MS0 run on Pt3Ni2Cd (space group P4/mmm) (remark: doubtful) finished: volume = 14.1 Å³ per atom
MACE-MPA-0 (machine-learned potential) run on TaIrRhIn (space group I-4m2) finished: formation energy = -0.44 eV per atom
HSE12 run on Mg4Zn2S4TeSe (space group Cm) finished: electron effective mass = 0.22 electron masses
r²SCAN run on MgY2Cd (space group P4mm) finished: density = 4.813 g/cm³, mean distance to the nearest neighbour = 3.188 Å, lattice constant a = 3.459 Å, lattice constant c = 9.072 Å, mean distance from the Cd site to its 13 nearest neighbours = 3.323 Å